Calculations on Ga₂Al₂SbAs₃ in R3m with DFT (PBE) (remark: doubtful: the cell is unstable against strain in DFT) yield a Young's modulus (Hill average) of 57.54 GPa, a Poisson's ratio (Hill average) of 0.326, a Vickers hardness (empirical estimate) of 3.277 GPa, a longitudinal speed of sound in a polycrystal of 4.355 km/s, a transverse speed of sound in a polycrystal of 2.215 km/s and an elastic Debye temperature of 251.6 K.